First-principles data

Ru3PtPdNi7 (Pmmm)
functional: rMGGAC
density of electronic states g(E) within roughly 0.4 eV on either side of the Fermi level: 1.609 states/eV per atom

P1 Sc4 Sn1 Te2 (P2/m)
functional: MACE-MPA-0 (machine-learned potential)
bulk elastic modulus: 65 GPa

Mn1 O6 Pb1 W1 (P312), spins parallel
functional: DFT-PBEsol
magnetization M: 0.33 μB/atom

beta-Cr2N, +3% uniaxial strain along [1-100]
functional: DFT (r2SCAN)
average lateral strain: -0.911 %

Ga4BP5 (I-4m2)
functional: SCAN+rVV10
CBM effective mass: 0.36 m0

Cr1 Cu3 (Pmmn)
functional: DFT (LDA)
density of electronic states g(E) within roughly 0.2 eV on either side of the Fermi level: 0.644 states/eV per atom
largest on-site spin moment: 2.960 μB

F3 Tl1 Yb1 (Pm-3m)
functional: DFT-PBEsol
CBM effective mass: 0.43 m0

Sn1 Te2 (Fd-3m)
functional: SevenNet-l3i5 (machine-learned potential)
bulk elastic modulus: 17 GPa

Co7 Ti1 (Fm-3m), -2.25% biaxial strain in the (001) plane
functional: DFT-PBEsol
volume per atom: 10.5 Å^3/atom

Ge2 Ni1 Pd1 (P21/m), at 3 GPa
functional: DFT (r2SCAN)
largest Pd–ligand distance in the first coordination shell: 2.920 Å
volumetric change: -1.980 %

Ag1 Br2 Cl2 Tl1 (Cm)
functional: PET-OMat-S+D3(BJ) (machine-learned potential)
E_f: -0.76 eV per atom

S2 Te1 (P41212)
functional: hybrid DFT (HSE06)
theoretical bandgap: 1.83 eV

Pd5 Pt3 W4 (C2)
functional: LAK
theoretical bandgap: 0.00 eV

Sn2Cd3S3Se2 (R3m)
functional: vdW-DF-cx
remark: doubtful: it includes the strain energy of another functional's geometry
E_f: -0.49 eV per atom

Br1 Cl1 F1 H3 Pb1 (Pnma), at 2 GPa
functional: HSE06+D3(BJ)
theoretical minimum direct band gap: 4.012 eV
directional harmonic mean hole mass ⟨1/mh*⟩⁻¹: 1.097 m0

Hg4 S1 Se2 Te1 (P2/m)
functional: DFT (r2SCAN)
D_calc: 9.618 g/cm3
mean NN distance: 2.863 Å
unit-cell parameter a: 7.069 Å
unit-cell parameter b: 4.084 Å
lattice parameter c: 7.096 Å
cell angle beta (conventional cell): 109.3 °